DFT results

BEEF-vdW gives the (111) surface of La2NiGa6 (Fm-3m) (15.3 Å film) a density of states within about 0.2 eV of the Fermi energy of 0.433 states/eV per atom.

PBEsol gives Mg2PtSn (P63/mmc) a density of states within about 0.2 eV of the Fermi energy of 0.214 states/eV per atom.

r2SCAN predicts that the (101) surface of Fe8Si (I4/mmm) (12.5 Å film) (remark: doubtful: this method may have relaxed the cell to another structure than the given one) has a density of states within about 0.2 eV of the Fermi energy of 0.623 states/eV per atom.

r2SCAN gives the (110) surface of monoclinic Ag3 Au4 Sn2 (C2/m) (film thickness 7.7 Å) a density of states within about 0.2 eV of the Fermi energy of 0.314 states/eV per atom.

SCAN+rVV10 gives the (100) surface of monoclinic Te3 Ti1 Zr1 (P2<sub>1</sub>/m) (film thickness 13.5 Å) a density of states within about 0.2 eV of the Fermi energy of 0.763 states/eV per atom.

vdW-DF-C09 predicts that the (100) surface of orthorhombic Al4 Mo1 Ru1 (Cmmm) (film thickness 9.0 Å) has a density of states within about 0.2 eV of the Fermi energy of 0.885 states/eV per atom.

SOGGA predicts that a (11-20) film of WTi2VC4 (about 8 Å thick) has a density of states within about 0.2 eV of the Fermi energy of 0.408 states/eV per atom.

HSE12s predicts that the (110) surface of AgCuSn (F-43m) (8.6 Å film) (remark: doubtful) has a density of states within about 0.2 eV of the Fermi energy of 0.254 states/eV per atom.

PBEsol gives the (010) surface of orthorhombic Fe3 Mn1 Ni3 Pt1 (Imm2) (film thickness 9.0 Å) a density of states within about 0.2 eV of the Fermi energy of 1.054 states/eV per atom, a spin polarization near the Fermi level of -33.34 % and a highest spin moment of any atom of 3.825 μB.

r2SCAN predicts that the (100) surface of tetragonal Cu5 Pd2 Rh1 (I4/mmm) (film thickness 9.5 Å) has a density of states within about 0.2 eV of the Fermi energy of 0.890 states/eV per atom.

HSE06 gives the (101) surface of tetragonal Al1 Rh5 Ti4 (P4/mmm) (film thickness 11.5 Å) a density of states within about 0.2 eV of the Fermi energy of 0.292 states/eV per atom.

r2SCAN predicts that the (110) surface of tetragonal Cu1 La1 Y2 (P4/mmm) (film thickness 4.9 Å) has a density of states within about 0.2 eV of the Fermi energy of 1.150 states/eV per atom.